scheelite SrWO4 (No. 88) by derived from HSE06, and from the study of self-trapping (r²SCAN, with the carrier's self-interaction removed), with any spin-orbit correction → theoretical conduction band minimum relative to the small hole polaron level, with any spin-orbit correction to Eg 4.35 eV
Li2NiSnO4 (No. 119) by DFT (r2SCAN) → magnetic moment per atom 0.00 μ_B/atom
Tb2Co2Ni15 (No. 166) by DFT (r2SCAN) → bulk modulus B 174 GPa
LiCa2Si3 (No. 58) by DFT (r2SCAN) → theoretical band gap 0.00 eV
CuHg2GaS4 (No. 8), (010) slab by DFT (r2SCAN) → surface energy γ 0.21 J/m²
Li4Co3Ti3Nb2O16 (No. 8) by hybrid DFT (HSE06) → theoretical direct gap Eg^dir 2.80 eV
MoFe2B4 (No. 71), (114) slab by DFT (r2SCAN) → electron work function 4.61 eV
PrThRh2 (No. 38) by DFT (r2SCAN) → bulk modulus B 101 GPa
HfMoN (P4/nmm), (001) surface by DFT (r2SCAN) (remark: on (001), with the saddle 0.36 eV below the gas) → r2SCAN H2O(g) dissociative chemisorption barrier 0.00 eV
Cu2MgSiTe4 (No. 121) by hybrid DFT (HSE06) → theoretical direct gap Eg^dir 1.67 eV, theoretical band gap including spin-orbit coupling 1.43 eV, calculated density 5.11 g/cc, decomposition energy ΔEd (compound minus competing phases) -2 meV atom⁻¹
MgP2 (No. 33) by evGW0 → theoretical band gap 2.41 eV
Li2MgZrO4 (No. 119) by r²SCAN+rVV10 → hole polaron level above the VBM 2.18 eV, energy gain upon hole self-trapping 0.76 eV
La3YO6 (Ia-3), neutral O vacancy by hybrid DFT (HSE06) → total magnetic moment difference (cell with one vacancy minus perfect cell) 0.00 Bohr magnetons
ZnIn2SnO6 (No. 146) by G0W0 with spin-orbit coupling → theoretical band gap 3.31 eV
K2ZrTe3 (No. 11) by DFT (r2SCAN) → bulk modulus B 26 GPa
RhSnS (No. 61), (101) slab by DFT (r2SCAN) → surface energy γ 1.15 J/m²
WN (No. 225) by DFT (r2SCAN) → calculated density 16.16 g/cc, cohesive energy 6.07 eV/atom, density of states at the Fermi level 0.646 per eV per atom; vs experiment: WN (phase not stated): density = 15940 kg/m³
CsTl3Se2 (No. 12), (100) slab by DFT (r2SCAN) → surface energy γ 0.14 J/m²
Sc4TiCo5 (No. 123), (110) slab, non-spin-polarized by r²SCAN+rVV10 → electron work function 4.07 eV
Pt2Si (I4/mmm), interstitial C by DFT (r2SCAN) → binding energy of a single interstitial C atom -4.09 eV, excess volume of the cell with one added C atom over the pristine cell 15.2 Å^3, C-induced change in net cell magnetic moment (one atom added) 0.00 Bohr magnetons
GdPdIn (No. 189) by DFT (r2SCAN) → equilibrium crystal shape (ECS) elongation 1, flatness of the Wulff construction 1.06, surface energy weighted by Wulff facet area fractions 1.15 J/m², 5 nm particle formation energy -0.660 eV/atom, Wulff shape sphericity Ψ 0.96
SmBi3O6 (No. 205) by the study of doping limits (r²SCAN, against HSE06's band edges) → n-type doping limit below the conduction band minimum 1.99 eV
Th4Ru7Sb6 (No. 229), (211) slab by DFT (r2SCAN) → electron work function 3.72 eV
Zr3InC (Cmcm) by DFT (r2SCAN) → modulus of elasticity in shear 84 GPa, modulus of elasticity in tension 207 GPa